Relaxed structures from a DFT study of W substituting for Co at the coincidence interface of Si-terminated CoSi2(111) with Ta-terminated WC-type TaN(0001)

They can include metastable forms and reference structures, such as a clean host or a free molecule. Learned potentials proposed many of the starting structures, and made any amorphous part.

A periodic cell (Co34N36Si70Ta48W), relaxed in r2SCAN with the first 45 atoms held:
189
Lattice="9.3964 3.255 0 -7.5171 6.51 0 -0.1639 0.9145 26.5371" pbc="T T T"
Si 1.687 0.742 0.128
Si -0.131 4.011 0.103
Si 3.576 4.045 0.129
Si 7.318 3.988 0.099
Si -3.946 4.058 0.101
Si -2.024 7.272 0.135
Si 1.707 7.274 0.096
N 1.868 2.199 21.622
N -0.972 2.737 21.575
N 6.531 3.838 21.599
N 3.727 4.382 21.619
N 0.939 4.903 21.608
N -1.88 5.462 21.583
N -4.708 6.033 21.604
N 5.61 6.568 21.572
N -2.832 8.194 21.626
N 2.803 7.103 21.67
N -0.011 7.632 21.677
N 1.852 9.805 21.669
Ta 0.573 3.221 23.025
Ta 5.259 4.99 23.018
Ta -3.072 6.56 23.031
Ta -2.212 3.837 23.082
Ta 8.086 4.396 23.073
Ta 2.438 5.461 23.113
Ta -0.325 5.97 23.085
Ta -5.94 7.055 23.11
Ta 4.397 7.661 23.074
Ta -1.253 8.77 23.114
Ta 3.425 2.756 23.169
Ta 1.547 8.18 23.328
Si 5.187 3.729 25.204
Si 1.699 3.808 25.207
Si 3.328 7.011 25.234
Si -0.369 7.232 25.238
Si -4.138 7.261 25.209
Si 1.672 10.322 25.232
Si -2.219 3.852 25.54
Co -0.35 2.758 25.626
Co -2.204 6.015 25.647
Co 5.301 6.028 25.629
Co -5.937 5.936 25.697
Co 1.456 6.027 25.702
Co -0.284 9.345 25.703
Co 3.421 2.764 26.134
Si -0.246 1.829 1.565
Si -2.112 5.098 1.574
Si 1.634 5.096 1.582
Si 5.395 5.104 1.568
Si 3.52 8.34 1.577
Si -0.231 8.357 1.583
Si 3.492 1.836 1.785
Co -4.002 4.008 2.337
Co -0.258 3.998 2.336
Co 7.26 4.014 2.336
Co 1.628 7.259 2.34
Co 1.585 0.725 2.37
Co 3.508 4.045 2.369
Co -2.104 7.249 2.373
Si -2.147 2.916 3.135
Si 1.602 2.92 3.124
Si 5.38 2.929 3.14
Si -4.026 6.163 3.142
Si -0.244 6.156 3.124
Si 3.498 6.199 3.135
Si 1.585 9.415 3.143
Si -4.103 3.997 4.65
Si 7.175 3.998 4.649
Si 1.522 0.726 4.665
Si -0.362 3.99 4.65
Si 3.412 3.996 4.663
Si 1.53 7.246 4.653
Si -2.236 7.26 4.672
Co -2.251 2.905 5.435
Co 1.514 2.895 5.394
Co 5.29 2.922 5.423
Co -4.12 6.163 5.425
Co -0.376 6.162 5.408
Co 3.41 6.164 5.418
Co 1.517 9.405 5.426
Si 3.395 1.829 6.149
Si 1.511 5.074 6.116
Si -0.378 1.812 6.165
Si -2.259 5.071 6.194
Si 5.258 5.075 6.221
Si -0.374 8.33 6.188
Si 3.393 8.324 6.179
Si -2.37 2.896 7.72
Si 1.39 2.908 7.671
Si 5.209 2.923 7.714
Si 3.309 6.111 7.7
Si -4.189 6.16 7.705
Si -0.488 6.182 7.691
Si 1.438 9.387 7.704
Co 3.292 1.878 8.426
Co 1.365 5.074 8.38
Co -0.517 1.801 8.482
Co -2.341 5.057 8.524
Co -0.452 8.331 8.499
Co 3.329 8.263 8.489
Co 5.163 5.062 8.579
Si -6.086 7.241 9.052
Si -0.493 3.944 9.229
Si 1.401 7.229 9.228
Si -2.374 7.269 9.204
Si -4.188 3.958 9.328
Si 3.223 4.019 9.304
Si 7.017 3.953 9.318
Si 1.199 5.098 10.539
Si -0.5 1.729 10.722
Si 3.177 1.829 10.679
Si 3.284 8.187 10.706
Si -2.332 5.036 10.77
Si -0.492 8.292 10.754
Si 5.105 5.062 10.869
Co -6.173 7.042 11.238
Co -2.488 7.285 11.473
Co 1.352 7.058 11.655
Co -4.011 3.931 11.845
Co 6.969 3.856 11.78
Co -0.323 3.96 11.844
W 2.898 4.205 12.018
Si -0.735 6.222 12.102
Si -2.196 2.722 12.179
Si 4.961 2.897 12.16
Si -4.396 6.171 12.213
Si 1.442 9.346 12.185
Si 1.364 2.352 12.295
Si 3.389 6.565 12.425
Ta 5.356 4.96 14.167
Ta 8.154 4.389 14.304
Ta -3.034 6.595 14.344
Ta -5.951 7.093 14.296
Ta -1.197 8.708 14.295
Ta 3.44 2.752 14.374
Ta 0.652 3.35 14.432
Ta -2.127 3.921 14.377
Ta 4.475 7.697 14.417
Ta 1.629 8.127 14.411
Ta 2.523 5.463 14.477
Ta -0.223 5.999 14.457
N 6.6 3.85 15.741
N 1.897 2.212 15.836
N -0.931 2.766 15.836
N 3.796 4.376 15.815
N -4.656 6.052 15.821
N 5.674 6.556 15.801
N -2.766 8.199 15.82
N 1.894 9.812 15.808
N 0.984 4.918 15.927
N -1.835 5.5 15.872
N 2.874 7.111 15.88
N 0.043 7.655 15.871
Ta 5.347 4.93 17.23
Ta 3.472 2.757 17.272
Ta 0.642 3.294 17.297
Ta -2.177 3.846 17.271
Ta 8.157 4.389 17.25
Ta 2.538 5.476 17.316
Ta -0.289 6.024 17.314
Ta -3.109 6.569 17.272
Ta -5.935 7.104 17.266
Ta 4.41 7.651 17.284
Ta 1.589 8.194 17.301
Ta -1.229 8.736 17.26
N 1.892 2.21 18.729
N -0.94 2.75 18.719
N 6.582 3.845 18.705
N 3.773 4.382 18.725
N 0.951 4.928 18.744
N -1.869 5.475 18.728
N -4.691 6.022 18.722
N 5.645 6.555 18.71
N 0.012 7.651 18.748
N -2.806 8.192 18.725
N 1.883 9.812 18.734
N 2.826 7.108 18.753
Ta 3.442 2.757 20.189
Ta 0.624 3.293 20.171
Ta -2.198 3.842 20.159
Ta 8.132 4.375 20.172
Ta 5.317 4.926 20.152
Ta 2.504 5.473 20.199
Ta -0.309 6.014 20.193
Ta -3.134 6.562 20.167
Ta -5.959 7.097 20.187
Ta 4.377 7.65 20.18
Ta 1.561 8.185 20.238
Ta -1.256 8.725 20.187

A periodic cell (Co34N36Si70Ta48W), relaxed in r2SCAN with the first 45 atoms held:
189
Lattice="9.3964 3.255 0 -7.5171 6.51 0 -0.1639 0.9145 26.5371" pbc="T T T"
Si 1.687 0.742 0.128
Si -0.131 4.011 0.103
Si 3.576 4.045 0.129
Si 7.318 3.988 0.099
Si -3.946 4.058 0.101
Si -2.024 7.272 0.135
Si 1.707 7.274 0.096
N 1.868 2.199 21.622
N -0.972 2.737 21.575
N 6.531 3.838 21.599
N 3.727 4.382 21.619
N 0.939 4.903 21.608
N -1.88 5.462 21.583
N -4.708 6.033 21.604
N 5.61 6.568 21.572
N -2.832 8.194 21.626
N 2.803 7.103 21.67
N -0.011 7.632 21.677
N 1.852 9.805 21.669
Ta 0.573 3.221 23.025
Ta 5.259 4.99 23.018
Ta -3.072 6.56 23.031
Ta -2.212 3.837 23.082
Ta 8.086 4.396 23.073
Ta 2.438 5.461 23.113
Ta -0.325 5.97 23.085
Ta -5.94 7.055 23.11
Ta 4.397 7.661 23.074
Ta -1.253 8.77 23.114
Ta 3.425 2.756 23.169
Ta 1.547 8.18 23.328
Si 5.187 3.729 25.204
Si 1.699 3.808 25.207
Si 3.328 7.011 25.234
Si -0.369 7.232 25.238
Si -4.138 7.261 25.209
Si 1.672 10.322 25.232
Si -2.219 3.852 25.54
Co -0.35 2.758 25.626
Co -2.204 6.015 25.647
Co 5.301 6.028 25.629
Co -5.937 5.936 25.697
Co 1.456 6.027 25.702
Co -0.284 9.345 25.703
Co 3.421 2.764 26.134
Si -0.081 1.891 1.579
Si -5.716 5.147 1.588
Si -1.942 5.151 1.58
Si 1.792 5.159 1.588
Si 5.555 5.163 1.574
Si -0.074 8.414 1.587
Si 3.726 1.919 1.792
Co -3.816 4.079 2.346
Co -0.062 4.064 2.348
Co 7.453 4.084 2.344
Co 1.814 7.332 2.349
Co 1.802 0.812 2.368
Co 3.696 4.121 2.384
Co -1.897 7.308 2.394
Si -3.799 6.243 3.149
Si 1.814 9.503 3.149
Si -1.928 3 3.155
Si 1.83 3.004 3.162
Si 5.605 3.008 3.156
Si -0.018 6.231 3.165
Si 3.714 6.283 3.153
Si 1.943 0.892 4.677
Si -3.699 4.139 4.662
Si 0.065 4.127 4.662
Si 3.827 4.152 4.686
Si 7.582 4.151 4.661
Si -1.801 7.391 4.691
Si 1.923 7.392 4.666
Co 5.724 3.065 5.441
Co -3.68 6.317 5.439
Co 3.821 6.33 5.442
Co 1.959 9.576 5.44
Co -1.807 3.076 5.456
Co 1.964 3.066 5.46
Co 0.076 6.287 5.467
Si 0.083 1.994 6.193
Si 3.86 1.999 6.217
Si -5.553 5.232 6.206
Si 1.974 5.243 6.23
Si 5.716 5.243 6.19
Si 0.092 8.478 6.186
Si -1.782 5.237 6.258
Si -1.698 3.146 7.741
Si 5.841 3.104 7.719
Si 2.112 3.164 7.73
Si 0.169 6.328 7.745
Si -3.565 6.376 7.661
Si 3.919 6.365 7.717
Si 2.079 9.64 7.708
Co 0.218 2.115 8.526
Co -5.407 5.273 8.539
Co 5.814 5.279 8.506
Co 0.258 8.514 8.497
Co 4.002 2.05 8.558
Co -1.719 5.32 8.65
Co 2.075 5.295 8.575
Si 7.723 4.202 9.111
Si -5.488 7.512 9.067
Si -3.546 4.096 9.273
Si 3.968 4.234 9.299
Si -1.53 7.527 9.307
Si 2.115 7.452 9.285
Si 0.182 4.287 9.37
W -3.607 6.464 10.274
Si 0.371 2.207 10.756
Si 4.274 2.271 10.827
Si -5.406 5.052 10.815
Si 2.172 5.341 10.838
Si 5.984 5.321 10.784
Si 0.321 8.582 10.768
Si -1.544 5.299 11.054
Co 7.964 4.249 11.32
Co 4.039 4.204 11.795
Co 2.294 7.505 11.819
Co -1.561 7.553 11.804
Co -3.387 4.152 11.905
Co 0.35 4.402 11.907
Si 2.104 3.108 12.173
Si 4.122 6.295 12.209
Si 0.403 6.623 12.231
Si -1.431 2.973 12.267
Si 6.145 3.322 12.253
Si -4.807 7.196 12.258
Si 2.126 9.71 12.312
Ta 2.388 5.415 14.154
Ta 3.384 2.7 14.341
Ta 8.039 4.324 14.272
Ta 5.213 4.875 14.294
Ta -3.219 6.501 14.323
Ta 4.278 7.658 14.348
Ta 0.493 3.271 14.356
Ta -2.337 3.835 14.415
Ta -0.476 5.941 14.417
Ta 1.477 8.114 14.369
Ta -1.324 8.609 14.427
Ta -6.035 7.089 14.451
N 1.813 2.204 15.84
N -1.034 2.717 15.816
N 6.489 3.806 15.795
N 3.683 4.356 15.756
N 0.863 4.879 15.794
N -4.771 5.989 15.847
N 5.527 6.531 15.82
N 2.727 7.052 15.787
N -2.898 8.134 15.842
N 1.788 9.766 15.827
N -1.986 5.437 15.872
N -0.068 7.582 15.863
Ta 5.253 4.902 17.243
Ta 2.439 5.44 17.23
Ta 3.38 2.736 17.264
Ta 0.562 3.271 17.263
Ta -2.266 3.81 17.276
Ta 8.072 4.355 17.255
Ta -0.375 5.98 17.286
Ta -3.202 6.532 17.279
Ta -6.022 7.073 17.292
Ta 4.31 7.611 17.265
Ta 1.498 8.15 17.286
Ta -1.318 8.698 17.284
N 1.831 2.196 18.725
N -0.995 2.729 18.711
N 6.522 3.824 18.711
N 3.7 4.368 18.705
N 0.897 4.907 18.711
N -1.929 5.45 18.723
N -4.754 5.992 18.723
N 5.575 6.536 18.711
N 2.761 7.075 18.725
N -0.045 7.619 18.743
N -2.872 8.169 18.726
N 1.821 9.783 18.735
Ta 3.409 2.748 20.186
Ta 0.594 3.284 20.16
Ta -2.23 3.829 20.159
Ta 8.101 4.365 20.173
Ta 5.28 4.915 20.152
Ta 2.471 5.46 20.178
Ta -0.338 5.999 20.183
Ta -3.166 6.548 20.168
Ta -5.992 7.085 20.191
Ta 4.341 7.635 20.176
Ta 1.531 8.169 20.232
Ta -1.287 8.712 20.19

A slab (Co34N36Si70Ta48W), relaxed in r2SCAN with the first 45 atoms held:
189
Lattice="9.3964 3.255 0 -7.5171 6.51 0 0 0 37.41" pbc="T T F"
N -0.974 2.744 13.722
N -3.788 3.32 13.722
N 6.529 3.841 13.749
N 0.934 4.908 13.749
N -1.882 5.469 13.722
N -4.71 6.039 13.749
N -0.03 0.044 13.817
N 4.682 1.687 13.768
N 1.865 2.205 13.768
N 3.722 4.386 13.768
N 2.799 7.108 13.817
N -0.016 7.635 13.817
Ta -1.312 1.146 15.223
Ta 0.571 3.227 15.17
Ta -2.215 3.844 15.227
Ta -5.002 4.412 15.223
Ta 5.255 4.995 15.17
Ta -0.329 5.974 15.223
Ta -3.073 6.565 15.17
Ta 1.574 0.55 15.258
Ta 6.261 2.263 15.258
Ta 3.423 2.759 15.314
Ta 2.434 5.465 15.258
Ta 1.544 8.184 15.473
Si -0.207 0.553 17.38
Si 5.188 3.728 17.352
Si 1.702 3.803 17.352
Si 3.328 7.006 17.38
Si -0.368 7.228 17.38
Si -4.138 7.257 17.352
Si -2.215 3.844 17.686
Co -0.345 2.753 17.779
Co 7.234 2.831 17.846
Co -5.937 5.933 17.846
Co -2.204 6.009 17.779
Co 1.456 6.023 17.846
Co 5.302 6.026 17.779
Co 3.423 2.759 18.279
Si 1.526 1.652 18.813
Si -0.294 4.922 18.784
Si 7.155 4.897 18.784
Si -4.108 4.968 18.784
Si 3.413 4.956 18.813
Si -2.187 8.18 18.813
Si 1.544 8.184 18.778
W 0.92 4.934 4.552
Ta 1.543 0.571 6.5
Ta -1.281 1.113 6.498
Ta 6.231 2.231 6.5
Ta 3.401 2.779 6.49
Ta 0.604 3.296 6.497
Ta -2.187 3.854 6.485
Ta -5.018 4.396 6.498
Ta 5.321 4.932 6.496
Ta 2.491 5.476 6.501
Ta -0.34 6.02 6.499
Ta -3.171 6.566 6.496
Ta 1.539 8.157 6.497
N -0.023 0.043 7.97
N 4.674 1.677 7.964
N 1.88 2.202 7.991
N -0.988 2.753 7.988
N -3.78 3.303 7.962
N 6.555 3.844 7.978
N 3.753 4.367 7.991
N 0.918 4.931 7.982
N -1.924 5.46 7.988
N -4.721 6.015 7.978
N 2.795 7.127 7.996
N -0.011 7.667 7.996
Ta 1.543 0.59 9.412
Ta -1.275 1.131 9.409
Ta 6.244 2.216 9.412
Ta 3.426 2.757 9.408
Ta 0.605 3.299 9.406
Ta -2.219 3.843 9.4
Ta -5.037 4.388 9.409
Ta 5.3 4.928 9.405
Ta 2.485 5.474 9.413
Ta -0.335 6.017 9.41
Ta -3.153 6.557 9.404
Ta 1.545 8.189 9.423
N -0.024 0.041 10.884
N 4.677 1.679 10.87
N 1.86 2.213 10.869
N -0.965 2.754 10.86
N -3.784 3.306 10.861
N 6.554 3.842 10.863
N 3.732 4.386 10.869
N 0.92 4.93 10.862
N -1.897 5.473 10.86
N -4.722 6.017 10.863
N 2.793 7.104 10.883
N -0.017 7.644 10.883
Ta 1.541 0.589 12.33
Ta -1.28 1.123 12.319
Ta 6.244 2.214 12.33
Ta 3.423 2.759 12.33
Ta 0.607 3.297 12.302
Ta -2.215 3.844 12.299
Ta -5.038 4.396 12.319
Ta 5.297 4.929 12.303
Ta 2.485 5.475 12.329
Ta -0.326 6.014 12.319
Ta -3.152 6.562 12.303
Ta 1.544 8.184 12.375
Si -0.339 2.751 20.259
Si 7.189 2.764 20.269
Si -5.972 6.007 20.269
Si -2.203 6.015 20.259
Si 1.537 6.02 20.268
Si 5.297 6.025 20.26
Si 3.424 2.761 20.471
Co -4.086 4.934 21.033
Co -0.336 4.922 21.028
Co 7.177 4.935 21.031
Co 1.544 8.186 21.038
Co 1.509 1.655 21.071
Co 3.422 4.973 21.07
Co -2.18 8.164 21.07
Si -0.362 0.579 21.847
Si -2.214 3.845 21.831
Si 1.537 3.848 21.843
Si 5.308 3.851 21.84
Si -4.093 7.092 21.847
Si -0.312 7.081 21.842
Si 3.427 7.131 21.848
Si -0.333 4.929 23.349
Si 1.546 1.675 23.381
Si -4.091 4.93 23.357
Si 3.425 4.937 23.378
Si 7.181 4.934 23.353
Si -2.206 8.184 23.377
Si 1.543 8.191 23.363
Co -0.34 0.597 24.141
Co -2.212 3.845 24.124
Co 1.546 3.849 24.131
Co 5.305 3.846 24.126
Co -4.087 7.096 24.14
Co -0.329 7.093 24.132
Co 3.421 7.109 24.142
Si -0.334 2.764 24.898
Si 3.425 2.759 24.893
Si 7.182 2.758 24.888
Si -5.975 6.021 24.892
Si -2.211 6.011 24.898
Si 1.547 6.016 24.903
Si 5.303 6.018 24.884
Si -0.334 0.606 26.446
Si -2.22 3.847 26.419
Si 1.552 3.837 26.42
Si 5.306 3.844 26.428
Si -4.075 7.093 26.444
Si -0.322 7.104 26.422
Si 3.413 7.094 26.447
Co -0.339 2.785 27.213
Co 3.426 2.759 27.194
Co 7.185 2.756 27.19
Co -5.97 6.017 27.188
Co -2.183 6.008 27.215
Co 1.532 5.995 27.217
Co 5.307 6.016 27.188
Si 1.544 1.668 27.965
Si -4.094 4.938 27.958
Si -0.328 4.928 27.983
Si 3.438 4.928 27.966
Si 7.182 4.919 27.959
Si -2.216 8.192 27.965
Si 1.558 8.183 27.963
Si -0.343 2.806 29.499
Si 3.439 2.751 29.485
Si 7.189 2.771 29.484
Si -5.967 6.015 29.491
Si -2.165 6.009 29.497
Si 1.519 5.98 29.499
Si 5.294 6.01 29.484
Co 1.486 1.693 30.258
Co 3.404 4.946 30.262
Co 7.213 4.942 30.253
Co -4.038 4.974 30.251
Co 1.565 8.119 30.256
Co -2.21 8.155 30.26
Si -0.34 0.516 30.891
Si -2.315 3.784 30.908
Si 1.656 3.779 30.916
Si 5.308 3.845 30.899
Si -4.148 7.145 30.893
Si 3.498 7.13 30.892
Si -0.327 7.223 30.917

A slab (Co34N36Si70Ta48W), relaxed in r2SCAN with the first 45 atoms held:
189
Lattice="9.3964 3.255 0 -7.5171 6.51 0 0 0 37.41" pbc="T T F"
N -0.974 2.744 13.722
N -3.788 3.32 13.722
N 6.529 3.841 13.749
N 0.934 4.908 13.749
N -1.882 5.469 13.722
N -4.71 6.039 13.749
N -0.03 0.044 13.817
N 4.682 1.687 13.768
N 1.865 2.205 13.768
N 3.722 4.386 13.768
N 2.799 7.108 13.817
N -0.016 7.635 13.817
Ta -1.312 1.146 15.223
Ta 0.571 3.227 15.17
Ta -2.215 3.844 15.227
Ta -5.002 4.412 15.223
Ta 5.255 4.995 15.17
Ta -0.329 5.974 15.223
Ta -3.073 6.565 15.17
Ta 1.574 0.55 15.258
Ta 6.261 2.263 15.258
Ta 3.423 2.759 15.314
Ta 2.434 5.465 15.258
Ta 1.544 8.184 15.473
Si -0.207 0.553 17.38
Si 5.188 3.728 17.352
Si 1.702 3.803 17.352
Si 3.328 7.006 17.38
Si -0.368 7.228 17.38
Si -4.138 7.257 17.352
Si -2.215 3.844 17.686
Co -0.345 2.753 17.779
Co 7.234 2.831 17.846
Co -5.937 5.933 17.846
Co -2.204 6.009 17.779
Co 1.456 6.023 17.846
Co 5.302 6.026 17.779
Co 3.423 2.759 18.279
Si 1.526 1.652 18.813
Si -0.294 4.922 18.784
Si 7.155 4.897 18.784
Si -4.108 4.968 18.784
Si 3.413 4.956 18.813
Si -2.187 8.18 18.813
Si 1.544 8.184 18.778
Ta 1.543 0.589 6.506
Ta -1.275 1.131 6.505
Ta 6.243 2.217 6.506
Ta 3.423 2.76 6.504
Ta 0.604 3.302 6.502
Ta -2.215 3.845 6.5
Ta -5.035 4.388 6.505
Ta 5.302 4.929 6.502
Ta 2.483 5.473 6.506
Ta -0.335 6.016 6.505
Ta -3.155 6.558 6.502
Ta 1.544 8.185 6.511
N -0.022 0.045 7.984
N 4.676 1.676 7.98
N 1.858 2.216 7.979
N -0.962 2.758 7.976
N -3.782 3.303 7.977
N 6.555 3.844 7.98
N 3.735 4.387 7.979
N 0.918 4.93 7.98
N -1.901 5.473 7.976
N -4.722 6.015 7.98
N 2.795 7.101 7.984
N -0.02 7.643 7.984
Ta 1.543 0.589 9.412
Ta -1.275 1.13 9.409
Ta 6.243 2.216 9.412
Ta 3.423 2.76 9.409
Ta 0.605 3.301 9.405
Ta -2.215 3.844 9.4
Ta -5.036 4.388 9.409
Ta 5.301 4.929 9.405
Ta 2.483 5.473 9.412
Ta -0.334 6.016 9.409
Ta -3.154 6.558 9.405
Ta 1.544 8.184 9.424
N -0.024 0.041 10.88
N 4.677 1.679 10.866
N 1.86 2.213 10.866
N -0.964 2.755 10.857
N -3.784 3.306 10.857
N 6.554 3.842 10.863
N 3.732 4.386 10.866
N 0.92 4.93 10.862
N -1.897 5.473 10.857
N -4.722 6.017 10.862
N 2.793 7.104 10.88
N -0.017 7.643 10.88
Ta 1.541 0.589 12.331
Ta -1.28 1.123 12.32
Ta 6.244 2.214 12.331
Ta 3.423 2.759 12.331
Ta 0.607 3.297 12.304
Ta -2.215 3.844 12.299
Ta -5.039 4.396 12.32
Ta 5.297 4.929 12.304
Ta 2.485 5.475 12.331
Ta -0.325 6.014 12.32
Ta -3.152 6.562 12.304
Ta 1.544 8.184 12.376
Si -0.343 2.745 20.261
Si 7.186 2.763 20.27
Si -5.972 6.004 20.268
Si -2.205 6.013 20.257
Si 1.536 6.018 20.269
Si 5.298 6.02 20.259
Si 3.419 2.752 20.472
Co -4.083 4.929 21.03
Co -0.34 4.919 21.03
Co 7.173 4.932 21.037
Co 1.542 8.186 21.037
Co 1.505 1.645 21.074
Co 3.421 4.965 21.065
Co -2.185 8.161 21.069
Si -2.216 3.839 21.844
Si 1.531 3.841 21.833
Si 5.305 3.846 21.845
Si -0.316 7.079 21.836
Si 3.427 7.127 21.827
Si -0.368 0.577 21.858
Si -4.096 7.085 21.852
Si 1.536 1.654 23.384
Si -4.082 4.927 23.352
Si -0.345 4.919 23.351
Si 3.42 4.924 23.369
Si 7.174 4.928 23.361
Si -2.222 8.176 23.377
Si 1.537 8.19 23.358
Co -2.215 3.838 24.146
Co 1.534 3.825 24.113
Co 5.293 3.834 24.137
Co -0.349 7.093 24.12
Co 3.431 7.107 24.107
Co -0.354 0.589 24.16
Co -4.091 7.082 24.151
Si 1.541 6.007 24.813
Si 3.409 2.744 24.893
Si 7.168 2.746 24.9
Si -0.341 2.758 24.926
Si -5.983 6.01 24.896
Si -2.21 6.002 24.926
Si 5.3 6.007 24.886
Si 1.526 3.839 26.41
Si 5.284 3.822 26.435
Si -0.342 7.093 26.423
Si 3.454 7.105 26.396
Si -0.347 0.606 26.465
Si -2.226 3.832 26.457
Si -4.09 7.061 26.459
Co 1.575 6.027 27.071
Co 3.384 2.733 27.191
Co 7.16 2.753 27.213
Co -5.985 5.989 27.203
Co 5.287 5.991 27.195
Co -0.334 2.794 27.264
Co -2.179 5.989 27.258
Si 3.423 4.881 27.933
Si 1.513 8.204 27.937
Si 1.518 1.636 27.993
Si -4.089 4.906 27.991
Si 7.175 4.939 27.983
Si -2.243 8.174 27.987
Si -0.273 4.955 28.097
Si 1.701 6.107 29.231
Si 3.324 2.706 29.48
Si 7.1 2.781 29.505
Si -6.038 5.878 29.509
Si 5.191 5.948 29.488
Si -0.328 2.778 29.587
Si -2.169 5.998 29.577
Co 1.494 1.486 30.273
Co -4.077 4.837 30.276
Co 3.209 4.875 30.298
Co 7.114 4.969 30.26
Co 1.407 8.038 30.301
Co -2.33 8.232 30.262
W 0.073 5.159 30.683
Si -0.426 0.502 30.887
Si 5.199 3.877 30.887
Si -4.112 7.014 30.876
Si 3.431 7.076 30.936
Si -2.086 3.909 31.011
Si 1.676 3.426 31.228
Si -0.587 7.429 31.242

A slab (Co34N36Si70Ta48W), relaxed in r2SCAN with the first 45 atoms held:
189
Lattice="9.3964 3.255 0 -7.5171 6.51 0 0 0 37.41" pbc="T T F"
N -0.974 2.744 13.722
N -3.788 3.32 13.722
N 6.529 3.841 13.749
N 0.934 4.908 13.749
N -1.882 5.469 13.722
N -4.71 6.039 13.749
N -0.03 0.044 13.817
N 4.682 1.687 13.768
N 1.865 2.205 13.768
N 3.722 4.386 13.768
N 2.799 7.108 13.817
N -0.016 7.635 13.817
Ta -1.312 1.146 15.223
Ta 0.571 3.227 15.17
Ta -2.215 3.844 15.227
Ta -5.002 4.412 15.223
Ta 5.255 4.995 15.17
Ta -0.329 5.974 15.223
Ta -3.073 6.565 15.17
Ta 1.574 0.55 15.258
Ta 6.261 2.263 15.258
Ta 3.423 2.759 15.314
Ta 2.434 5.465 15.258
Ta 1.544 8.184 15.473
Si -0.207 0.553 17.38
Si 5.188 3.728 17.352
Si 1.702 3.803 17.352
Si 3.328 7.006 17.38
Si -0.368 7.228 17.38
Si -4.138 7.257 17.352
Si -2.215 3.844 17.686
Co -0.345 2.753 17.779
Co 7.234 2.831 17.846
Co -5.937 5.933 17.846
Co -2.204 6.009 17.779
Co 1.456 6.023 17.846
Co 5.302 6.026 17.779
Co 3.423 2.759 18.279
Si 1.526 1.652 18.813
Si -0.294 4.922 18.784
Si 7.155 4.897 18.784
Si -4.108 4.968 18.784
Si 3.413 4.956 18.813
Si -2.187 8.18 18.813
Si 1.544 8.184 18.778
Ta 1.543 0.589 6.506
Ta -1.275 1.131 6.505
Ta 6.243 2.217 6.506
Ta 3.423 2.76 6.504
Ta 0.605 3.302 6.502
Ta -2.215 3.845 6.5
Ta -5.035 4.388 6.505
Ta 5.302 4.929 6.503
Ta 2.483 5.473 6.506
Ta -0.335 6.016 6.505
Ta -3.155 6.558 6.502
Ta 1.544 8.185 6.511
N -0.022 0.045 7.985
N 4.677 1.676 7.98
N 1.858 2.216 7.98
N -0.962 2.758 7.977
N -3.782 3.303 7.977
N 6.555 3.844 7.98
N 3.735 4.387 7.98
N 0.918 4.93 7.98
N -1.901 5.473 7.977
N -4.721 6.015 7.98
N 2.795 7.101 7.985
N -0.02 7.643 7.985
Ta 1.543 0.589 9.412
Ta -1.275 1.13 9.409
Ta 6.243 2.216 9.412
Ta 3.423 2.759 9.41
Ta 0.605 3.301 9.405
Ta -2.215 3.844 9.401
Ta -5.036 4.388 9.409
Ta 5.301 4.929 9.405
Ta 2.483 5.473 9.412
Ta -0.334 6.016 9.409
Ta -3.154 6.558 9.405
Ta 1.544 8.184 9.424
N -0.024 0.041 10.88
N 4.678 1.679 10.866
N 1.86 2.213 10.866
N -0.964 2.755 10.858
N -3.784 3.306 10.857
N 6.554 3.842 10.863
N 3.732 4.386 10.866
N 0.92 4.93 10.863
N -1.897 5.473 10.858
N -4.722 6.017 10.863
N 2.793 7.104 10.88
N -0.017 7.643 10.88
Ta 1.541 0.589 12.331
Ta -1.28 1.123 12.32
Ta 6.244 2.214 12.331
Ta 3.423 2.759 12.331
Ta 0.607 3.297 12.304
Ta -2.215 3.844 12.299
Ta -5.038 4.396 12.32
Ta 5.297 4.929 12.304
Ta 2.485 5.475 12.331
Ta -0.325 6.014 12.321
Ta -3.152 6.562 12.304
Ta 1.544 8.184 12.376
Si -0.337 2.749 20.259
Si 7.193 2.763 20.27
Si -5.969 6.005 20.267
Si -2.2 6.013 20.257
Si 1.54 6.016 20.27
Si 5.301 6.022 20.259
Si 3.431 2.757 20.473
Co -4.082 4.929 21.029
Co -0.335 4.921 21.033
Co 7.179 4.935 21.032
Co 1.549 8.182 21.038
Co 1.513 1.654 21.063
Co 3.427 4.965 21.069
Co -2.174 8.163 21.068
Si -0.359 0.577 21.842
Si -2.211 3.843 21.84
Si 1.538 3.844 21.845
Si 5.315 3.849 21.844
Si -4.089 7.088 21.832
Si -0.307 7.081 21.849
Si 3.433 7.125 21.842
Si -4.08 4.923 23.346
Si 1.548 1.674 23.363
Si -0.321 4.922 23.355
Si 3.437 4.935 23.378
Si 7.191 4.932 23.356
Si -2.191 8.179 23.369
Si 1.546 8.179 23.361
Co -0.328 0.589 24.135
Co -2.202 3.848 24.144
Co 1.558 3.84 24.14
Co 5.315 3.839 24.137
Co -4.081 7.096 24.111
Co -0.324 7.083 24.148
Co 3.434 7.105 24.136
Si -0.329 2.761 24.895
Si 3.438 2.771 24.907
Si 7.196 2.75 24.898
Si -5.976 6.001 24.903
Si -2.192 6.003 24.926
Si 1.56 6.01 24.905
Si 5.315 6.011 24.891
Si -4.09 7.097 26.313
Si -0.314 0.568 26.419
Si -2.185 3.849 26.446
Si 5.331 3.836 26.429
Si 1.592 3.859 26.425
Si -0.315 7.071 26.445
Si 3.428 7.082 26.433
Co -0.319 2.767 27.216
Co 3.465 2.754 27.229
Co 7.235 2.752 27.209
Co -5.954 5.989 27.221
Co 1.562 6.004 27.222
Co 5.326 5.98 27.199
Co -2.234 6.031 27.273
Si 1.467 1.72 27.863
Si -4.1 4.77 27.989
Si -0.311 4.928 27.983
Si 3.452 4.923 27.992
Si 7.206 4.922 27.982
Si 1.57 8.157 27.998
Si -2.065 8.266 28.002
W -4.115 7.118 28.83
Si -0.234 2.711 29.543
Si 7.231 2.737 29.54
Si 1.593 6.005 29.525
Si 5.349 5.992 29.539
Si 3.505 2.876 29.62
Si -6.045 5.897 29.602
Si -2.038 5.927 29.586
Co -0.259 4.859 30.307
Co 3.482 4.907 30.33
Co 7.26 4.933 30.277
Co 1.585 8.165 30.34
Co -4.057 4.906 30.353
Co -2.146 8.16 30.365
Si -2.186 3.805 30.936
Si -0.393 0.541 30.965
Si 1.594 3.941 30.996
Si 5.428 3.855 30.958
Si 3.474 7.025 30.987
Si -0.252 7.06 30.982
Si -3.556 6.797 31.426
